Simulation summary

When V_O + 2 N (replacing 2 O beside the vacancy) near the a-InGaZnO₄/a-SiO₂ interface (model no. 2) (0.5 Å into the a-InGaZnO₄ from interface 2) is calculated with HSE06 (remark: one site in one model; the glass itself may hold the carrier; involves a charge at which two N have bonded as N2 or its anion; the defect moves or rebonds away from this site; includes a wider rearrangement of the stack; an unsure charge correction; this method missed its lab check), the transition level above valence band of amorphous InGaZnO4 (+5/0) is 1.79 eV.

When defect complex of C_O and H near the interface of amorphous Al₂O₃ on amorphous InGaZnO₄ (1.2 Å into the a-InGaZnO₄ from interface 1) is calculated with TASK (remark: one site in one model; a metastable level in HSE06; the glass itself may hold the carrier; its depth differs with its charge; the same calculation in HSE06 missed its lab check), the transition level above valence band of amorphous InGaZnO4 (0/-1) is 1.91 eV.